Calculations on a neutral O vacancy in Sr2TiOsO6 (Fm-3m) (40-atom cell, from the pure elements) with GGA-PBEsol yield a formation energy of 4.8 eV.

With r²SCAN+rVV10, we obtain for the (110) surface of BeH2 (I-42d) (5.6 Å film) an ionization potential of 7.8 eV.